stannite-type GaZn2CuSe4
functional: r2SCAN
formation energy: -0.71 eV per atom

AlGaAsP (R3m)
functional: r2SCAN
formation energy: -0.58 eV per atom

Ag2SrGeS4 (I222)
functional: HSE06
formation energy: -0.85 eV per atom

SnMg3Y4 (R-3m)
functional: r2SCAN+rVV10
formation energy: -0.33 eV per atom

dialuminum trisulfide (Cc)
functional: r2SCAN
formation energy: -1.25 eV per atom
experiment: Al2S3 (P61): formation enthalpy = -172.9 kcal/mol (298 K, combustion microbomb calorimetry)

Zn2Mg3Te5 (I-4m2)
functional: r2SCAN+rVV10
formation energy: -0.82 eV per atom

Ga2Ni2Ge (P-3m1)
functional: PBEsol
formation energy: -0.37 eV per atom

AgGeSiP3 (Cc)
functional: r2SCAN
formation energy: -0.08 eV per atom